DFT results

## Fe9PtPdNi (No. 38), -4.5% equibiaxial strain in (100), other strain components zero
DFT (PBEsol) results
remark: doubtful
strain energy per atom: 52.11 meV per atom

## In4Al4P4Sb3As (No. 160), biaxially strained by -0.5% in the (0001) plane
r2SCAN meta-GGA results
strain energy per atom: 0.576 meV per atom
mean in-plane stress σ_∥ (positive = tensile): -0.703 GPa

## ordered Hf0.5Ti0.5O2 (No. 31), biaxially strained by -1.2% in the (010) plane
MACE-MPA-0 (machine-learned potential) results
strain energy per atom: 2.928 meV per atom
mean in-plane stress σ_∥ (positive = tensile): -2.046 GPa

## InGaScAlO6 (No. 146), [0001] axis strained uniaxially by +3%
MACE-MPA-0 (machine-learned potential) results
strain energy per atom: 6.728 meV per atom
uniaxial stress (tension positive): 6.733 GPa

## cubic NaTaO3, [001] axis strained uniaxially by +3%
SevenNet-0+D3(BJ) (machine-learned potential) results
strain energy per atom: 13.15 meV per atom
uniaxial stress (tension positive): 10.84 GPa

## BiSbSeTe2 (No. 160), [0001] axis strained uniaxially by +2.4%
PBE+D3(BJ) results
strain energy per atom: 1.618 meV per atom
uniaxial stress (tension positive): 0.771 GPa

## MgCo6Ge6 (No. 191), [11-20] axis strained uniaxially by +2.4%
PET-OMAD-S (machine-learned potential) results
strain energy per atom: 4.999 meV per atom
uniaxial stress (tension positive): 5.199 GPa

## HfGeSiN4 (Cm), -1.2% biaxial strain in the (001) plane
DFT (PBE) results
strain energy per atom: 4.207 meV per atom
mean in-plane stress σ_∥ (positive = tensile): -4.908 GPa

## TaNbO5 (No. 11), shear strain of +1.5% between the [001] and [010] directions
PET-OMAD-S (machine-learned potential) results
strain energy per atom: 0.185 meV per atom
shear stress: 0.269 GPa

## ordered Ge0.75Si0.25O2 (No. 65), biaxially strained by +1% in the (100) plane
rigid-ion Morse (force field) results
strain energy per atom: 3.374 meV per atom
mean in-plane stress σ_∥ (positive = tensile): 5.816 GPa

## Hf3CrC2N2 (No. 99), biaxially strained by -1% in the (001) plane
DFT (PBE) results
remark: doubtful
strain energy per atom: 4.180 meV per atom

## Rb2WO4 (No. 12), +2.25% equibiaxial strain in (001), other strain components zero
PET-MAD-S 1.6+D3(BJ) (machine-learned potential) results
strain energy per atom: 4.258 meV per atom
mean in-plane stress σ_∥ (positive = tensile): 1.416 GPa

## NiSe2 (No. 205), biaxially strained by +1.5% in the (111) plane
PET-OMat-S (machine-learned potential) results
strain energy per atom: 3.101 meV per atom
mean in-plane stress σ_∥ (positive = tensile): 1.869 GPa

## SnGe2Si2 (Cm), +1.5% biaxial strain in the (001) plane
SevenNet-0 (machine-learned potential) results
strain energy per atom: 2.682 meV per atom
mean in-plane stress σ_∥ (positive = tensile): 1.174 GPa

## Zn4SeTe3 (R3m), -1.5% uniaxial strain along [0001]
PET-MAD-S 1.6 (machine-learned potential) results
strain energy per atom: 1.615 meV per atom
uniaxial stress (tension positive): -1.264 GPa

## spinel FeNi2S4, biaxially strained by -1.5% in the (111) plane
CHGNet 0.3.0 (machine-learned potential) results
strain energy per atom: 2.113 meV per atom
mean in-plane stress σ_∥ (positive = tensile): -1.480 GPa

## Ga4TeSeS2 (P3m1), -3% biaxial strain in the (0001) plane, other dimensions held
PET-MAD-S 1.6+D3(BJ) (machine-learned potential) results
strain energy per atom: 17.99 meV per atom
mean in-plane stress σ_∥ (positive = tensile): -4.238 GPa

## TaAs (I41md), +0.8% biaxial strain in the (001) plane
PET-OMat-S (machine-learned potential) results
strain energy per atom: 2.322 meV per atom
mean in-plane stress σ_∥ (positive = tensile): 2.554 GPa

## TiW (No. 65), biaxially strained by +1% in the (001) plane
EAM (force field) results
strain energy per atom: 3.891 meV per atom
mean in-plane stress σ_∥ (positive = tensile): 3.670 GPa

## Ge4Si3 (No. 160), biaxially strained by -3.6% in the (0001) plane
PET-MAD-S 1.6 (machine-learned potential) results
strain energy per atom: 32.96 meV per atom
mean in-plane stress σ_∥ (positive = tensile): -7.233 GPa

## ordered PdSn0.5Ge0.5 (No. 31), [100] axis strained uniaxially by -3%
DFT-LDA results
remark: doubtful
strain energy per atom: 2.793 meV per atom

## Mg2HgIn2Pb (No. 6), -3% equibiaxial strain in (010), other strain components zero
DFT (PBEsol) results
remark: doubtful
strain energy per atom: 15.47 meV per atom

## ordered ZnSe0.5Te0.5 (No. 156), +1.5% equibiaxial strain in (11-20), other strain components zero
Stillinger-Weber (force field) results
strain energy per atom: 5.940 meV per atom
mean in-plane stress σ_∥ (positive = tensile): 2.395 GPa

## Ga3AsSb2 (No. 44), biaxially strained by +0.8% in the (001) plane
DFT (PBEsol) results
strain energy per atom: 0.838 meV per atom
mean in-plane stress σ_∥ (positive = tensile): 0.683 GPa

## GeSiN2O (No. 4), [010] axis strained uniaxially by +1%
PET-OMAD-S (machine-learned potential) results
strain energy per atom: 1.074 meV per atom
uniaxial stress (tension positive): 2.658 GPa

## CaF2-type CoSi2, [111] axis strained uniaxially by +2.4%
GFN1-xTB (tight binding) results
strain energy per atom: 3.306 meV per atom
uniaxial stress (tension positive): 3.095 GPa

## α-Si3N4, biaxially strained by -1% in the (11-20) plane
GFN1-xTB (tight binding) results
strain energy per atom: 2.436 meV per atom
mean in-plane stress σ_∥ (positive = tensile): -3.475 GPa

## berlinite (AlPO4) (P3121), -1.6% biaxial strain in the (11-20) plane
DFT (PBE) results
strain energy per atom: 1.922 meV per atom
mean in-plane stress σ_∥ (positive = tensile): -1.308 GPa

## Ag2Cu2Al (No. 71), +2.4% equibiaxial strain in (100), other strain components zero
r2SCAN meta-GGA results
remark: doubtful
strain energy per atom: 12.57 meV per atom

## SnSi5C6 (No. 156), +1.5% equibiaxial strain in (10-10), other strain components zero
PET-MAD-S 1.6 (machine-learned potential) results
strain energy per atom: 7.871 meV per atom
mean in-plane stress σ_∥ (positive = tensile): 7.233 GPa

## Zr3Te2S (No. 155), biaxially strained by -0.8% in the (0001) plane
DFT (PBE) results
strain energy per atom: 1.540 meV per atom
mean in-plane stress σ_∥ (positive = tensile): -1.220 GPa

## PdNiGe2 (No. 31), -2.4% equibiaxial strain in (010), other strain components zero
MACE-MPA-0 (machine-learned potential) results
strain energy per atom: 14.57 meV per atom
mean in-plane stress σ_∥ (positive = tensile): -6.912 GPa